DFT results

We ran PBE0-D3(BJ)//ωB97X-D3(BJ) on the gas-phase dissociative ionization e⁻ + Co(CO)2(NO)(OH2) → Co(CO)(NO)(OH2)⁺ + CO + 2 e⁻ (remark: not checked against measurements) and found that its thermochemical threshold energy at 0 K is 7.97 eV.
When the gas-phase dissociative ionization e⁻ + AlH(OMe)2 → AlH(OMe) + OCH3⁺ (rearranged) + 2 e⁻ is calculated with B2GP-PLYP-D3(BJ)//ωB97X-D3(BJ) (remark: not checked against measurements), the thermochemical threshold energy at 0 K is 12.11 eV.
We ran r2SCAN-D4//ωB97X-D3(BJ) on the gas-phase ion-pair formation e⁻ + As(tBu)Cl2 → AsCl2⁻ + tBu⁺ + e⁻ (remark: not checked against measurements; a ground state's spin is unsure) and found that its thermochemical threshold energy at 0 K is 7.35 eV.
When the gas-phase dissociative electron attachment e⁻ + Al(C5Me5)Me → AlMe + C5Me5⁻ is calculated with ωB97M-V//ωB97X-D3(BJ) (remark: not checked against measurements), the thermochemical threshold energy at 0 K is 0.52 eV.
When the gas-phase dissociative electron attachment e⁻ + EtOH → CH2OH + CH3⁻ (parent molecule: ethanol) is calculated with ωB97M-V//ωB97X-D3(BJ) (remark: not checked against measurements), the thermochemical threshold energy at 0 K is 3.63 eV.
We ran r2SCAN-D4//ωB97X-D3(BJ) on the gas-phase dissociative ionization e⁻ + MoMe(CO)3 → Mo(CO)3⁺ + CH3 + 2 e⁻ (remark: not checked against measurements) and found that its thermochemical threshold energy at 0 K is 9.83 eV.
We ran PBE0-D3(BJ)//ωB97X-D3(BJ) on the gas-phase dissociative ionization e⁻ + PtOCl → PtO⁺ + Cl + 2 e⁻ (remark: not checked against measurements; a ground state's spin is unsure) and found that its thermochemical threshold energy at 0 K is 13.17 eV.
When the gas-phase dissociative electron attachment e⁻ + Si(nPr)Cl3 → SiCl3⁻ + nPr is calculated with CCSD(T)//ωB97X-D3(BJ) (remark: not checked against measurements), the thermochemical threshold energy at 0 K is 1.02 eV.